Simulation summary

compound	space group	case	functional	remark	result
orthorhombic ZrTa2WC4	Cmmm	Nb substituting for W, sublattice concentration 1/4	GGA-PBE	-	substitutional energy -1.35 eV
scheelite-type HfGeO4	-	(001) surface, film 5.2 angstroms in thickness	HSE06@PBE	-	electron affinity (EA) 3.44 eV
tetragonal Pt2NiCu9	P4/mmm	Au substituting for Cu (site 4 of 4), 11.1% Au doping	GGA-PBEsol	doubtful	DOS within ~0.4 eV of E_F 0.476 states/eV per atom
monoclinic InGa5As6	Cm	(010) surface, film 18.2 angstroms in thickness	DFT-LDA	doubtful: it includes the strain energy of another functional's geometry	γ_surf 0.79 J m⁻²
tetragonal Al4SbAs3	P-42m	Si substituting for Al, 12.5% Si-doped, under +1.5% (001) epitaxial strain	r²SCAN	-	calculated maximum gap around the Fermi energy 0.276 eV; calculated E_gap (HOMO-LUMO) 0.000 eV
monoclinic Hg3Sb2S2Cl8	C2/m	-	r2SCAN+D3(BJ)	-	average distance d_avg from Sb to the 7 nearest atoms 2.831 Å
PdNiGeSi	Pmn21	(100) surface, 6.7 Å film	GGA-PBE	-	WF 4.51 eV
Bi2O2Se	I4/mmm	(101) surface, 7.5 Å film	HSE06@PBE	-	calculated band gap 2.49 eV